{"formula": "EuZn", "sg": "P4/mmm, no. 123", "case": "neutral europium-on-zinc antisite (Eu_Zn), 32-atom host supercell", "xc": "DFT-PBEsol", "average DOS within approximately ±0.4 eV of the Fermi level [states/eV per atom]": 2.598, "spin polarisation near the Fermi level [%]": 0.91, "cell spin magnetic moment [μ_B]": 7.574, "maximum local spin moment [μ_B]": 6.975}
{"formula": "La4RuAu", "sg": "C2/c, no. 15", "case": "(010)-oriented surface, 12.7 Å thick", "xc": "DFT-PBEsol", "specific surface energy [J/m²]": 0.66}
{"formula": "Pt7Ni2", "case": "thin film exposing the (11-20) face, roughly 7 Å in thickness, corresponding to a {211} face of the cubic parent", "xc": "DFT (LDA)", "average DOS within approximately ±0.2 eV of the Fermi level [states/eV per atom]": 1.873, "spin polarisation near the Fermi level [%]": -30.16, "maximum local spin moment [μ_B]": 0.820}
{"formula": "Sc6Sb5Se", "sg": "C2/m, no. 12", "case": "(010)-oriented surface, 12.2 Å thick", "xc": "DFT-HSE06", "computed energy band gap [eV]": 0.00}
{"formula": "YScN2", "sg": "Pmm2, no. 25", "case": "carbon-on-nitrogen substitution (C_N) (site 6 of 8), 1/16 substitution", "xc": "SOGGA", "computed E_LUMO − E_HOMO [eV]": 0.000}
{"formula": "NiBi2F8", "sg": "C2/m", "xc": "r2SCAN+rVV10", "remark": "not the ground state; doubtful", "hole effective mass m_h* harmonically averaged over directions [m₀]": 7.103}
{"formula": "ordered Hf0.75Ti0.25Au", "sg": "Fmm2, no. 42", "xc": "DFT-PBEsol", "spin polarisation near the Fermi level [%]": 12.79, "highest Γ-point phonon frequency of the simulation cell [cm⁻¹]": 208.9}
{"formula": "CaCuBi", "sg": "P-62m, no. 189", "case": "(10-10)-oriented surface, 12.4 Å thick", "xc": "r2SCAN+D3(BJ)-ATM", "specific surface energy [J/m²]": 0.86}
{"formula": "dimolybdenum carbide", "sg": "Pnnm, no. 58", "xc": "DFT-HSE06", "average DOS within approximately ±0.2 eV of the Fermi level [states/eV per atom]": 0.457}
{"formula": "silver(I) nitrate", "sg": "P2_12_12, no. 18", "case": "(001)-oriented surface, 15.3 Å thick", "xc": "DFT-r2SCAN", "ionization potential (IP) [eV]": 6.69}
{"formula": "Ba3Zn4Ga2", "sg": "C2/m, no. 12", "case": "neutral gallium vacancy defect (Vac_Ga), 27-atom host supercell", "xc": "DFT-HSE06", "average DOS within approximately ±0.4 eV of the Fermi level [states/eV per atom]": 0.691}
{"formula": "Na6LaLuAs4", "sg": "C2/m", "xc": "DFT-r2SCAN", "remark": "doubtful", "electron effective mass [m₀]": 0.45}
{"formula": "HfCoSi3", "sg": "Cmmm", "case": "(100) surface, 5.7 Å film", "xc": "DFT-HSE06", "remark": "doubtful: it includes the strain energy of another functional's geometry", "specific surface energy [J/m²]": 2.11}
{"formula": "In3Ga3As4Sb2", "sg": "Pm", "case": "neutral As vacancy (site 3 of 4), 24-atom cell, from the pure elements", "xc": "r2SCAN+D3(BJ)-ATM", "ΔE_f [eV]": 2.37}
{"formula": "Sr3Ag2Ga7", "sg": "C2/m, no. 12", "case": "neutral gallium vacancy defect (Vac_Ga) (7-fold site), 36 atoms per supercell, pure elements as reference", "xc": "TM", "remark": "doubtful: it includes the strain energy of another functional's geometry", "ΔE_f [eV]": 1.43}
{"formula": "Hf4FeCu3", "sg": "Pmmm, no. 47", "xc": "DFT-r2SCAN", "average DOS within approximately ±0.4 eV of the Fermi level [states/eV per atom]": 0.814}
{"formula": "Pd4SiP", "sg": "Fddd, no. 70", "case": "germanium-on-silicon substitution (Ge_Si), 1/4 substitution", "xc": "DFT-PBEsol", "average DOS within approximately ±0.4 eV of the Fermi level [states/eV per atom]": 0.556}
{"formula": "Ag2Tl2S3Se", "sg": "P1", "xc": "DFT-r2SCAN", "cell length a [Å]": 5.946, "b-axis lattice constant [Å]": 6.031, "unit-cell edge length c [Å]": 7.258, "mass density [g/cm^3]": 6.264, "mean nearest-neighbor separation [Å]": 2.555, "Se–neighbour distance averaged over the 4 closest atoms [Å]": 2.673}
{"formula": "In2Al5AsSb6", "sg": "Imm2, no. 44", "case": "neutral arsenic-on-indium antisite (As_In) (next to 2 As and 2 Sb), 28-atom host supercell", "xc": "DFT-HSE06", "computed widest band gap in the vicinity of the Fermi level [eV]": 0.513, "computed E_LUMO − E_HOMO [eV]": 0.513}
{"formula": "Zr2VC", "sg": "P6_3/mmc, no. 194", "xc": "HISS", "average DOS within approximately ±0.2 eV of the Fermi level [states/eV per atom]": 0.427, "spin polarisation near the Fermi level [%]": 12.22, "maximum local spin moment [μ_B]": 2.315}
{"formula": "ordered Sn0.5Ge0.5O2", "sg": "Pmmm, no. 47", "case": "lead-on-tin substitution (Pb_Sn) (site 2 of 2), 1/6 substitution", "xc": "PBEsol+D3(BJ)", "computed widest band gap in the vicinity of the Fermi level [eV]": 0.520, "computed E_LUMO − E_HOMO [eV]": 0.520}
{"formula": "half-Heusler TiRhSb", "sg": "F-43m, no. 216", "case": "(110)-oriented surface, 4.3 Å thick", "xc": "DFT-r2SCAN", "mean nearest-neighbor separation [Å]": 2.418, "slab thickness between the outermost nuclei [Å]": 2.683, "minimum atomic pair distance r_min [Å]": 2.291}
{"formula": "imiterite (Ag2HgS2)", "sg": "P21/c", "xc": "PET-MAD-S 1.6 (machine-learned potential)", "formation enthalpy [eV per atom]": -0.17}
{"formula": "ilmenite-type ZnSiO3", "sg": "R-3", "xc": "DFT-HSE06", "formation enthalpy [eV per atom]": -2.30, "measured": "ZnSiO3 (phase not stated): formation enthalpy = -1260 kJ/mol (298 K)"}